Calculated properties

Si(CH3)3(OCH(CH2N(CH3)2)(CH3)) adsorbed on Cu(111) | rev-vdW-DF2 | shortest bond from adsorbate N to surface Cu: 2.26 Å | longest C-C bond length within the adsorbate: 1.54 Å | longest C-N bond length within the adsorbate: 1.49 Å | C-O bond length within the adsorbate: 1.42 Å | O-Si bond length within the adsorbate: 1.67 Å | longest Si-C bond length within the adsorbate: 1.88 Å